DFT results

a collision-limit estimate on CCSD(T)//PBE0-D3(BJ) predicts that the gas-phase reaction TiCp(NH2)3 → TiCp(NH2)2 + NH2 (remark: not checked against measurements) has an upper-bound log10 k(p→∞) at 200 °C, with k in s⁻¹ of -16.2, an upper-bound log10 k(p→∞) at 300 °C, with k in s⁻¹ of -10.0 and an upper-bound log10 k(p→∞) at 400 °C, with k in s⁻¹ of -5.7. a collision-limit estimate on ωB97M(2)//PBE0-D3(BJ) gives the gas-phase reaction ZnMeF → ZnF + Me (remark: not checked against measurements) an upper-bound log10 k(p→∞) at 200 °C, with k in s⁻¹ of -17.9, an upper-bound log10 k(p→∞) at 300 °C, with k in s⁻¹ of -11.7 and an upper-bound log10 k(p→∞) at 400 °C, with k in s⁻¹ of -7.3. a collision-limit estimate on r2SCAN-D4//PBE0-D3(BJ) predicts that the gas-phase reaction Si(OH)(OtBu)3 → Si(OH)(OtBu)2 + OtBu (remark: not checked against measurements) has an upper-bound log10 k(p→∞) at 200 °C, with k in s⁻¹ of -33.0, an upper-bound log10 k(p→∞) at 300 °C, with k in s⁻¹ of -23.5 and an upper-bound log10 k(p→∞) at 400 °C, with k in s⁻¹ of -16.9. a collision-limit estimate on ωB97M(2)//PBE0-D3(BJ) predicts that the gas-phase reaction ZnHEt → ZnEt + H (remark: not checked against measurements) has an upper-bound log10 k(p→∞) at 200 °C, with k in s⁻¹ of -19.6, an upper-bound log10 k(p→∞) at 300 °C, with k in s⁻¹ of -13.3 and an upper-bound log10 k(p→∞) at 400 °C, with k in s⁻¹ of -8.8. a collision-limit estimate on r2SCAN-D4//PBE0-D3(BJ) gives the gas-phase reaction B(CH2tBu)Cl2 → BCl2 + CH2tBu (remark: not checked against measurements) an upper-bound log10 k(p→∞) at 200 °C, with k in s⁻¹ of -22.9, an upper-bound log10 k(p→∞) at 300 °C, with k in s⁻¹ of -15.3 and an upper-bound log10 k(p→∞) at 400 °C, with k in s⁻¹ of -10.0. a collision-limit estimate on PBE0-D3(BJ) predicts that the gas-phase reaction AsBr2 → AsBr + Br (remark: not checked against measurements) has an upper-bound log10 k(p→∞) at 200 °C, with k in s⁻¹ of -12.9, an upper-bound log10 k(p→∞) at 300 °C, with k in s⁻¹ of -7.9 and an upper-bound log10 k(p→∞) at 400 °C, with k in s⁻¹ of -4.5. a collision-limit estimate on ωB97M-V//PBE0-D3(BJ) gives the gas-phase reaction TiMe(NMe2)3 → TiMe(NMe2)2 + NMe2 (remark: not checked against measurements; unsure, as CCSD(T) disagrees) an upper-bound log10 k(p→∞) at 200 °C, with k in s⁻¹ of -15.2, an upper-bound log10 k(p→∞) at 300 °C, with k in s⁻¹ of -8.9 and an upper-bound log10 k(p→∞) at 400 °C, with k in s⁻¹ of -4.5. a collision-limit estimate on PBE0-D3(BJ) gives the gas-phase reaction Zn(NEt2)2 → Zn(NEt2) + NEt2 (remark: not checked against measurements) an upper-bound log10 k(p→∞) at 200 °C, with k in s⁻¹ of -11.4, an upper-bound log10 k(p→∞) at 300 °C, with k in s⁻¹ of -5.8 and an upper-bound log10 k(p→∞) at 400 °C, with k in s⁻¹ of -1.9. a collision-limit estimate on ωB97M-V//PBE0-D3(BJ) predicts that the gas-phase reaction Sr(NEt2)2 → Sr(NEt2) + NEt2 (remark: not checked against measurements) has an upper-bound log10 k(p→∞) at 200 °C, with k in s⁻¹ of -11.0, an upper-bound log10 k(p→∞) at 300 °C, with k in s⁻¹ of -5.8 and an upper-bound log10 k(p→∞) at 400 °C, with k in s⁻¹ of -2.1. a collision-limit estimate on CCSD(T)//PBE0-D3(BJ) gives the gas-phase reaction NbF5(PH3) → NbF5 + PH3 (remark: not checked against measurements) an upper-bound log10 k(p→∞) at 200 °C, with k in s⁻¹ of 11.7 and an upper-bound log10 k(p→∞) at 300 °C, with k in s⁻¹ of 12.6. a collision-limit estimate on ωB97M(2)//PBE0-D3(BJ) predicts that the gas-phase reaction CoCl2(PH3) → CoCl2 + PH3 (remark: not checked against measurements) has an upper-bound log10 k(p→∞) at 200 °C, with k in s⁻¹ of 8.7, an upper-bound log10 k(p→∞) at 300 °C, with k in s⁻¹ of 10.0 and an upper-bound log10 k(p→∞) at 400 °C, with k in s⁻¹ of 10.8. a collision-limit estimate on ωB97M(2)//PBE0-D3(BJ) predicts that the gas-phase reaction SeH(iBu) → SeH + iBu (remark: not checked against measurements) has an upper-bound log10 k(p→∞) at 200 °C, with k in s⁻¹ of -11.8, an upper-bound log10 k(p→∞) at 300 °C, with k in s⁻¹ of -6.6 and an upper-bound log10 k(p→∞) at 400 °C, with k in s⁻¹ of -2.9. a collision-limit estimate on r2SCAN-D4//PBE0-D3(BJ) gives the gas-phase reaction [In(OEt)]2 → 2 In(OEt) (remark: not checked against measurements) an upper-bound log10 k(p→∞) at 200 °C, with k in s⁻¹ of 1.5, an upper-bound log10 k(p→∞) at 300 °C, with k in s⁻¹ of 4.5 and an upper-bound log10 k(p→∞) at 400 °C, with k in s⁻¹ of 6.6. a collision-limit estimate on PBE0-D3(BJ) predicts that the gas-phase reaction [Bi(OEt)3]2 → 2 Bi(OEt)3 (remark: not checked against measurements) has an upper-bound log10 k(p→∞) at 200 °C, with k in s⁻¹ of 11.5. a collision-limit estimate on ωB97M-V//PBE0-D3(BJ) gives the gas-phase reaction InMe2I → InMe2 + I (remark: not checked against measurements) an upper-bound log10 k(p→∞) at 200 °C, with k in s⁻¹ of -16.4, an upper-bound log10 k(p→∞) at 300 °C, with k in s⁻¹ of -10.6 and an upper-bound log10 k(p→∞) at 400 °C, with k in s⁻¹ of -6.6. a collision-limit estimate on ωB97M(2)//PBE0-D3(BJ) gives the gas-phase reaction BMe3(NHMe2) → BMe3 + HNMe2 (remark: not checked against measurements; at the collision or kT/h limit) an upper-bound log10 k(p→∞) at 400 °C, with k in s⁻¹ of 13.1.